Computed values

Compound	Symmetry	Functional	Remark	E_form [eV atom⁻¹]
MoMg6	Fm-3m	r2SCAN	-	0.27
tetragonal Co2RuNi2Al5	P4mm	r2SCAN	-	-0.63
orthorhombic Mg2CdHg2Te5	C222	r2SCAN+rVV10	-	-0.57
tetragonal InSn3	I-42d	SevenNet-0 (machine-learned potential)	-	0.01
orthorhombic Ag2HgGeO4	Ama2	MACE-MPA-0 (machine-learned potential)	-	-0.81
hexagonal Zn3PdGa3Sn2	P-62m	AM05	doubtful: it includes the strain energy of another functional's geometry	-0.06
trigonal WPt4S7Se3	P3m1	r2SCAN+rVV10	-	-0.46
trigonal Mo2Pt2S5Te3	P3m1	r2SCAN+D3(BJ)	-	-0.25
monoclinic Pb7SnS6Se2	C2/m	HSE06	-	-0.53
CaLaRu4Ge4	P4/mmm	rev-vdW-DF2	doubtful: it includes the strain energy of another functional's geometry	-0.56
tetragonal LaAg2Si2	I4/mmm	RPA@r2SCAN	-	-0.42
tetragonal Mg5Y3	I4/mmm	MACE-MPA-0 (machine-learned potential)	-	-0.09
YCu2AlGa	I4mm	PBEsol	-	-0.41
Ag2CdSiS3Te	Pc	PET-OMat-S (machine-learned potential)	-	-0.38
monoclinic Na4Ba2SrCaBi4	C2/m	r2SCAN	-	-0.88
orthorhombic HfVW2N2	Amm2	HSE06	-	-0.51